First-principles data

When Nb2VRh in Ama2 is calculated with DFT-r2SCAN (remark: metallic, and in good metals electrons carry most of the heat), the bulk over shear modulus is 2.26, the longitudinal sound speed is 6.22 km/s, the transverse sound speed is 3.28 km/s, the mean sound speed is 3.67 km/s, the Debye temperature is 434 K and the minimum lattice thermal conductivity is 1.1 W/(m K).

When Bi1 Co4 Cu3 O12 in Im$\bar{3}$ is calculated with r2SCAN+U, the gap slope with pressure is 0.1 meV/GPa, the calculated gap slope with log volume is -0.03 eV, the calculated least direct gap slope with log volume is -0.03 eV and the hydrostatic bulk modulus is 243 GPa.